trigonal Hf2Se3Te in P3m1, No. 156; PBE+D3(BJ); DOS within ~0.4 eV of E_F 0.397 states/eV per atom
alpha′-InAg3, neutral V_{Ag} center, calculated in a cell of 32 atoms; DFT-PBE (remark: doubtful); DOS within ~0.4 eV of E_F 0.353 states/eV per atom
Ti3PtSi4 in Pm; DFT-PBE; DOS within ~0.4 eV of E_F 0.596 states/eV per atom
Heusler VMn2Al in Fm-3m, In substituting for Al, 1 in 8; AM05 (remark: doubtful); DOS within ~0.4 eV of E_F 0.730 states/eV per atom; spin polarization around the Fermi energy -74.00 %; net magnetic moment of the simulation cell (spin only) 15.91 Bohr magnetons; maximum local spin moment 1.386 Bohr magnetons